First-principles data

K2GeTeO6 in P-31c | DFT-r2SCAN | field gradient Vzz at K -3.39 10²¹ V/m² | asymmetry η of the gradient at K 0.00 | quadrupole resonance frequency of ³⁹K 2.47 MHz | quadrupole coupling of ³⁹K 4.94 MHz
trigonal AlKGe2O6 in P-31m, no. 162 | DFT-r2SCAN | field gradient Vzz at K -3.08 10²¹ V/m² | asymmetry η of the gradient at K 0.00 | quadrupole resonance frequency of ³⁹K 2.25 MHz | quadrupole coupling of ³⁹K 4.49 MHz